DFT results

| formula | symmetry | method | remark | formation energy referenced to the P63/mmc phases of WTe2 and WSe2 [meV atom⁻¹] |
|---|---|---|---|---|
| trigonal ordered WTe1.5Se0.5 | #156 | SCAN | doubtful: it includes the strain energy of another functional's geometry | 21.05 |